Computed values

Q: What does revTPSS give for tetragonal LaTi<sub>2</sub>B<sub>2</sub> (I4/mmm, #139) (remark: doubtful: it includes the strain energy of another functional's geometry)?
A: The formation energy is -0.1 eV atom⁻¹.

Task: estimate the SevenNet-l3i5 (machine-learned potential) result for rhombohedral Al<sub>4</sub>Ti<sub>3</sub>C<sub>6</sub> (R-3m, #166).
Answer: volume 11 A^3/atom

Q: What does HISS give for tetragonal Ti<sub>4</sub>Ru<sub>2</sub>NiAl<sub>9</sub> (P4mm, #99) (under uniaxial strain of +3% in the [001] direction, other dimensions fixed)?
A: The D(E) averaged from about 0.4 eV below to about 0.4 eV above E<sub>F</sub> is 0.457 states/eV per atom, the strain energy E<sub>s</sub> is 8.187 meV per atom and the σ (uniaxial, tension positive) is 5.865 GPa.

Task: estimate the PBEsol+DMFT result for rhombohedral FeCo<sub>2</sub>Ni<sub>2</sub> (R3m, #160).
Answer: calculated energy gap 0.0 eV

Q: What does DFT-PBEsol give for Ba2Ir2Al7Ga (P2/m)?
A: The lowest q = 0 optical phonon frequency ν<sub>opt</sub> (minus sign if imaginary) is 72.21 cm⁻¹.

Q: What does RPA@r2SCAN give for cubic BaWO<sub>3</sub> (Pm-3m, #221) (remark: doubtful: it includes the strain energy of another functional's geometry)?
A: The formation energy is -2.5 eV atom⁻¹.

Q: What does DFT-r2SCAN give for cubic CrCl<sub>3</sub> (chromium(III) chloride) (Pm-3m, #221) (remark: not the ground state)?
A: The density is 2.532 g/cm³, the average nearest-neighbor distance ⟨d<sub>NN</sub>⟩ is 2.350 Å, the a-axis length is 4.700 Å and the average nearest-neighbor distance at the 6-coordinate Cr site is 2.350 Å.
Experimentally, CrCl3 (phase not stated) has a density of 2.8 g/cm³.

Task: estimate the PET-OMat-S (machine-learned potential) result for rhombohedral InB<sub>4</sub>N<sub>2</sub>As<sub>3</sub> (R3m, #160) (remark: doubtful: it includes the strain energy of another functional's geometry).
Answer: formation energy 0.2 eV atom⁻¹

Task: estimate the r2SCAN0 result for C₇H₄BrNS (No. 4) (at 1.5 GPa).
Answer: calculated min. direct gap 4.107 eV

Q: What does PET-OMAD-S (machine-learned potential) give for Mg5Sc3 (Cmmm)?
A: The volume is 22 A^3/atom.

Q: What does PET-OMAD-S (machine-learned potential) give for orthorhombic Zr<sub>3</sub>Bi<sub>2</sub>P (Cmcm, #63)?
A: The volume is 22 A^3/atom.

Task: estimate the RS-DDH result for monoclinic YScSe<sub>2</sub>O<sub>6</sub>F<sub>2</sub> (Pm, #6) (biaxially strained by +1.6% in the (010) plane).
Answer: calculated min. direct gap 6.605 eV

Task: estimate the SevenNet-0 (machine-learned potential) result for orthorhombic IrRu<sub>5</sub> (Cmmm, #65) (remark: without LO-TO splitting).
Answer: ω<sub>max</sub>(Γ) 169 cm⁻¹

Task: estimate the WC result for hexagonal Ti<sub>2</sub>InN (P6<sub>3</sub>/mmc, #194).
Answer: D(E) averaged from about 0.2 eV below to about 0.2 eV above E<sub>F</sub> 0.553 states/eV per atom

Task: estimate the DFT-HSE06 result for cubic Rh<sub>7</sub>Zn (Fm-3m, #225).
Answer: D(E) averaged from about 0.2 eV below to about 0.2 eV above E<sub>F</sub> 0.636 states/eV per atom, Voigt–Reuss–Hill shear modulus 140.4 GPa, polycrystalline Young's modulus (Hill) 358.2 GPa, second-order elastic constant C<sub>11</sub> 404.5 GPa, second-order elastic constant C<sub>12</sub> 197.1 GPa and second-order elastic constant C<sub>44</sub> 171.9 GPa

Task: estimate the DFT-r2SCAN result for famatinite-type In<sub>3</sub>GaAs<sub>4</sub> (uniaxial [001] strain of +1.5%).
Answer: volume 27 A^3/atom